DFT results

Within transition-state theory on rev-vdW-DF2//r2SCAN+rVV10 (no better than guessing on published processes), the initial uptake of MoCl5 after the inhibitor acetylacetone (enol) (100 Pa; a layer with a one-molecule gap in each cell wherever it stays) on bare C54-TiSi$_{2}$(001) vs. a-SiO$_{2}$ (4.1 OH/nm²) (precursor supplied at 10 Pa) (remark: this method missed its lab check on sticking probabilities; first steps on ideal surfaces, not a film's selectivity; one patch of a glass that a learned potential made; the slab has a lower form; this approach missed its lab check on selectivity; uptake on SiO2 may be too low; uptake on TiSi2(001) may be too high) is found to have an orders of magnitude in uptake-rate ratio, TiSi$_{2}$(001) over SiO$_{2}$, at 250 °C of 2.0, an orders of magnitude in uptake-rate ratio, TiSi$_{2}$(001) over SiO$_{2}$, at 400 °C of 2.5 and an orders of magnitude in uptake-rate ratio, TiSi$_{2}$(001) over SiO$_{2}$, at 550 °C of 2.8.